| crystal | case | functional | remark | result |
|---|---|---|---|---|
| α-cristobalite SiO2(101) surface with 4.9 single silanol groups/nm² | reaction O-GaEt2* + N2O → O-GaEt(OEt)* + N2 (oxidant's insertion; following O-H* + GaEt3 → O-GaEt2* + C2H6; the grafted Ga is bonded to one O and one OH of the surface), cell area 1.63 nm² | rev-vdW-DF2//r²SCAN+rVV10 | not checked against measurements | activation barrier (from the adsorbed state) 1.68 eV; transition-state energy (relative to the separated reactants) 1.47 eV; reverse barrier (from the adsorbed products) 4.57 eV; overall barrier (largest rise from any state to a later one, desorption included) 1.68 eV |
| Si(111) with a monolayer of H (one on each outermost Si atom) | etch step (*Si)3SiCl + HF(g) → (*Si)2SiClF + *SiH (HF breaking the Si-Si back bond), cell area 1.15 nm² | RPBE//r²SCAN+rVV10 | r2SCAN+rVV10 missed its lab check on barriers; other bonds change too | activation barrier (from the adsorbed state) 2.19 eV; transition-state energy (relative to the separated reactants) 2.13 eV; reverse barrier 1.86 eV |
| H-covered Ge(111) | reaction SiCl2(g) + H* → SiHCl2* (insertion in a surface bond) at a surface Ge atom, 1.25 nm² cell | rev-vdW-DF2//r²SCAN+rVV10 | not checked against measurements | activation barrier (from the adsorbed state) 0.56 eV; transition-state energy (relative to the separated reactants) 0.08 eV; reverse barrier 1.87 eV |
| β-Si3N4 (0001) slab with 6.0 surface NH2 and 6.0 surface NH per square nanometer | etch step (*N)2(*NH)SiF + HF(g) + NH3(g) → (*N)2SiF2···*NH2 + NH3(g) (HF adding across the Si-N back bond (to *NH), with NH3 as the proton's relay), 1.50 nm² supercell | HSE06-D3(BJ)//r²SCAN+rVV10 | r2SCAN+rVV10 missed its lab check on barriers | activation barrier (from the adsorbed state) 1.71 eV; transition-state energy (relative to the separated reactants) 0.50 eV; reverse barrier (from an intermediate) 0.89 eV; overall barrier (largest rise from any state to a later one, desorption included) 1.71 eV |